Calculated properties

* Si, point defect Nᵢ, Cs-symmetric defect, net charge 0: RPBE at r2SCAN's lattice mean N–Si distance over 3 neighbors of the defect N atom in a 64-site cell with one k-point 1.765 Å